crystal  space group  case  method  remark  result
amorphous In-Ga-Zn oxide (In:Ga:Zn = 3:1:1)  -  O atom (bonded to 3 In; 3.56 Å from the defect) at an O vacancy (charge +2; the missing O was bonded to 1 In and 2 Ga; nearest metals Ga at 2.1 Å, Ga at 2.2 Å, In at 2.8 Å, In at 3.4 Å and In at 3.5 Å)  HSE06 on r2SCAN geometries  such values missed their lab check; a learned potential made the glass  ¹⁷O QCC (C_Q) 4.43 MHz
low-density a-InGaZnO₄ (ρ = 4.75 g/cm³)  -  O atom (of those within 4 Å) whose 1s level changes most at an O vacancy (charge +2)  r2SCAN ΔSCF  not checked against measurements; a learned potential made the glass; without the cell's charged background, about 0.2 eV higher per unit of positive charge; some sites aren't minima in HSE06; some sites include a lasting rearrangement of the glass  O 1s core-level binding energy shift relative to the O average in the defect-free film, averaged over the 6 sites bonded to 1 In and 2 Ga 0.72 eV
SiO2 on Si(001) (model 3)  -  Si atom (bonded to 1 H at 1.59 Å and 3 Si at 2.33 to 2.34 Å; bonded to the added H; 8.6 Å into the Si from the other interface) at interstitial H (charge +1; 8.3 Å into the Si from the interface) in a stack  HSE06 ΔSCF  atoms' shifts narrowly missed their lab check; one small model of the interface; the frozen core made Si's shifts 12% too large in test molecules  Si 2p CLS vs. the same atom with the defect absent 1.12 eV
periclase (magnesium oxide)  -  Li-for-Mg substitution next to an interstitial H atom, charge 0, atom: Mg with 1 H at 1.99 Å and 6 O at 1.99 to 2.24 Å, 2.0 Å from the defect  DFT-r2SCAN  -  net Bader charge on Mg in the ground state 1.66 e; Δq_Bader(Mg) relative to the pristine bulk -0.01 e
Ga at the coincidence interface of Cu(111) with Ta-terminated WC-type TaN(0001)  -  one solute atom per 0.66 nm², matched at 4:3 surface cells, rotated by 30°, TaN strained by -0.6% and -0.6%  DFT-r2SCAN  this method missed its lab check; an idealized interface, with no sites tried inside the TaN; the host has moments that may be an artifact; the conductor would break within itself first  free-surface minus interface segregation energy per solute atom (Rice-Wang, negative = embrittling), with the solute on the Cu fracture surface -0.24 eV; change in work of separation per area for cleavage that leaves the solute on copper -0.06 J m-2
transition state of the gas-phase ligand exchange Rh(Me-amd)(CO)2 + AlCl3 → RhCl(CO)2 + Al(Me-amd)Cl2  -  singlet path, step 2 of 2; Me-amd: N,N'-dimethylacetamidinate  ωB97X-D3(BJ)  -  imaginary frequency ν‡ (absolute value) 52 cm-1; net Hirshfeld charge on the first reactant moiety 0.35 e
α-cristobalite SiO₂(101) surface with 4.9 single silanol groups per nm²  -  band of the O-H stretch of hydrogen-bonded OH bonded to Si (mixed with the O-H stretch of hydrogen-bonded OH bonded to Ge; the lower in wavenumber of 2 such; one mode per cell) at the reacting site before the step Ge-O-H* + HfCl4 → Ge-O-HfCl3* + HCl (earlier: GeCl4 binds at O-H and loses Cl as HCl, then H2O replaces the grafted group's Cl with OH, releasing HCl (three times)), 1.6 nm² cell  DFT-PBEsol  not checked against measurements; rough, from few k-points  IR intensity per cell summed over both in-plane directions 1600 km/mol
hydroxylated anatase TiO₂(001) at a terminal OH coverage of 4.7 nm⁻²  -  surface O atom (bonded to H, and to C of the adsorbate; accepting an H bond from O, donating an H bond to O; 1.3 Å above the adsorbate-free surface's top heavy atom) beside reacted MeCHO (turned into C2H5O2 (with OH from the slab, on Ti)), coverage 0.78 per nm²  r2SCAN on r2SCAN+rVV10 geometries  the real surface's full reconstruction is left out; other products may be lower  O Bader charge (ground state) -1.20 e; QTAIM charge of O in the presence of the core hole, including the hole's charge -0.92 e
surface step TiBr₄* + SiI₃* → TiBr₃* + SiBrI₃* at the Si-terminated (021) surface of C49-phase TiSi₂ (axes a < c < b)  -  -  harmonic transition-state theory on r2SCAN+rVV10//rev-vdW-DF2  the same calculation in rev-vdW-DF2 missed its lab check on barriers; the surface itself rearranges; close to its periodic image, so may depend on the cell's size; only an estimate, as no saddle converged; further bonds break past the saddle  log10 kb (s⁻¹ per site, unit coverages) at 300 °C 7.2
reaction Mo(CH2CHCH2)Cp(CO)2* → MoCp(CO)2* + CH2CHCH2* on Mo(110) precovered with 11.4 O per nm²  -  1.75 nm² cell  rev-vdW-DF2  the layer has a lower arrangement that the search missed; the layer rearranges into a higher form than its reference, and a lower one may exist  stretched Mo-C bond length in the TS geometry (bond breaking) 3.14 Å; ν_imag of the transition state (magnitude, slab frozen) 101 cm-1; net QTAIM charge on the adsorbate in the transition state -1.23 e; ZPE(TS) − ZPE(reactant state) 0.06 eV
Ca-doped polar orthorhombic (Pca2_1) HfO₂ with Ca on 3.12% of cation sites, compensating vacancies on 1.56% and uncompensated vacancies on 3.12% of the O sites  -  stress-free, one quasi-random Hf31CaO61 cell, uniform polarization reversal through the tetragonal structure  r2SCAN+rVV10  not checked against measurements; probably an upper bound  transition-state energy for polarization switching, relative to the initial polar state 66.7 meV per formula unit
pristine Rh(111) slab  -  band of the symmetric Rh-F stretch of F bonded to three Rh (one mode per cell) at the reacting site before the step F* + BF2* → BF3 (earlier: BF3 dissociates at its bond to F), 1.0 nm² cell  DFT-PBEsol  not checked against measurements  IIR per cell (E ⊥ surface) 3.8 km/mol
gas-phase protolysis Al(CH₃CH(CH₃)O)(CH₃)₂ + PH₃ → Al(CH₃)₂(PH₂) + CH₃CH(CH₃)OH  -  -  transition-state theory with Eckart tunneling on CCSD(T)//ωB97X-D3(BJ)  the same calculation in ωB97M-V missed its lab check on rates  decadic logarithm of the reaction rate constant in cm³ per molecule per second at 100 °C in the high-pressure limit -25.5; decadic logarithm of the reaction rate constant in cm³ per molecule per second at 200 °C in the high-pressure limit -23.0; decadic logarithm of the reaction rate constant in cm³ per molecule per second at 300 °C in the high-pressure limit -21.4; decadic logarithm of the reaction rate constant in cm³ per molecule per second at 400 °C in the high-pressure limit -20.2
amorphous Al2O3 with 7.2 OH per nm²  -  N atom (bonded to 2 C and Mo, and to Al of the surface) of intact adsorbed Mo(NtBu)2(NMe2)2, coverage 0.45 per nm²  r2SCAN on r2SCAN+rVV10 geometries  one small patch, and a learned potential made the glass; the surface is metastable, as it has a lower form; at best metastable, as a reacted form is lower; a bond of the surface opens  N Bader charge (ground state) -1.33 e; QTAIM charge of N in the presence of the core hole, including the hole's charge -1.24 e; adsorbate Bader electron gain in the core-hole state (overstates charge transfer) 0.12
non-crystalline In-Ga oxide of metal composition In:Ga = 1:2  -  O atom (bonded to 1 In and 2 Ga at 1.86 to 2.08 Å), defect-free, quenched sample 4  HSE06 on r2SCAN geometries  such values missed their lab check; a learned potential made the glass  ¹⁷O QCC (C_Q) 4.32 MHz
one Ti adatom on a diamond(111) surface whose top C atoms each carry one H  -  -  transition-state theory on PBEsol  the same calculation in r2SCAN+rVV10 missed its lab check on barriers; a barrier under about 0.01 eV isn't resolved; the prefactor is assumed, and may be tenfold off; only a scale, as the barrier is under 3 kT  rate constant k_hop(25 °C) per path, easiest direction 5.7e+12 s⁻¹; rate constant k_hop(100 °C) per path, easiest direction 7.3e+12 s⁻¹; rate constant k_hop(250 °C) per path, easiest direction 1e+13 s⁻¹; rate constant k_hop(400 °C) per path, easiest direction 1.4e+13 s⁻¹
otherwise unpassivated InAs(110) surface  -  reaction PH3(g) + CH3* → PH2* + CH4(g) (exchange with a surface group; the molecule's H atom bonds to the surface group's C atom, and the rest of the molecule stays on the surface) at a surface In atom, a neighbouring As bears H, 1.57 nm² cell  r2SCAN+rVV10  not checked against measurements  precursor-state adsorption energy before reaction (negative = bound) -0.76 eV; reaction energy ΔE, separated reactants → separated products -0.91 eV; reaction energy excluding product desorption (separated reactants to adsorbed products) -1.15 eV; energy cost of desorbing the gaseous product from the surface 0.24 eV
(OH + H)/Si(100)-(2×1) (one pair per dimer, all OH on one side of the row)  -  N atom (in C6H19AlN3; bonded to H, 2 C and Al) of reacted Al(NMe2)3 (turned into C6H19AlN3 (with H from the slab, on O)), coverage 0.85 per nm²  r2SCAN+rVV10  the surface is metastable, as it has a lower form; other products may be lower  N-H bond distance 1.02 Å; N-C bond distance 1.48 Å; N-Al bond distance 2.01 Å; height above the topmost non-hydrogen atom of the adsorbate-free surface 2.3 Å
a single Au adatom at a B step (with a triangular microfacet) of Zr(0001)  -  -  RPBE  the same calculation in r2SCAN+rVV10 missed its lab check on metal adatoms; the program warned about an electronic state; the slab's magnetism may be an artefact  adsorption energy of the adatom attached to the step from the lower terrace, free-atom reference (negative = bound) -3.966 eV
perovskite BaZrO₃ with 2 In substituting for Zr and 1 O vacancy per 8 formula units  -  lowest arrangement found, stress-free, space group Pmm2  r2SCAN+rVV10  not checked against measurements; its symmetry isn't settled  max. O displacement from ideal site 0.25 Å
HCOOH adsorbed on chlorinated monoclinic HfO2(-111), with 2.3 terminal Cl and 6.9 bridging Cl per nm²  -  coverage 0.76 per nm², intact  HSE06-D3//r2SCAN+rVV10  not checked against measurements  adsorption energy (negative if bound) -0.46 eV
alpha-quartz germanium dioxide  P3₁21, No. 152  Y-for-Ge substitution, charge +1, spin 1, about C1 symmetry, nucleus: O with 1 Ge at 1.71 Å and 1 Y at 2.07 Å, 2.78 Å from the atom with the most spin  DFT-HSE06  a lower, rearranged state exists; the ground state is unsure  PAW-sphere p spin population of the atom 0.031 electrons
an extra Ge atom in amorphous Ta3N5  -  charge +4, mean over cells  r2SCAN+rVV10 on r2SCAN geometries  not checked against measurements; a learned potential made the glass; a lower path may be missing  migration barrier over 10 Å from the lowest-energy site 4.79 eV
gaseous SiMe2(NH2)2  -  name: diaminodimethylsilane  binary-encounter-Bethe (BEB) theory on G0W0 levels//ωB97X-D3(BJ)  not checked against measurements  electron-impact total ionization cross section (TICS) at 10 eV 0.0922 Å²; electron-impact total ionization cross section (TICS) at 12 eV 0.674 Å²; electron-impact total ionization cross section (TICS) at 15 eV 2.24 Å²; electron-impact total ionization cross section (TICS) at 20 eV 5.76 Å²; electron-impact total ionization cross section (TICS) at 30 eV 10.8 Å²; electron-impact total ionization cross section (TICS) at 50 eV 14.8 Å²